Calculated properties

According to r²SCAN, TiTa$_2$C$_3$ in P$\bar{3}$m1, no. 164 ([0001] axis strained uniaxially by +3%) has a density of states within about 0.2 eV of the Fermi level of 0.305 states/eV per atom.
According to vdW-DF2, NbWSe$_2$Te$_2$ in P3m1, no. 156 has a density of states within about 0.2 eV of the Fermi level of 0.565 states/eV per atom.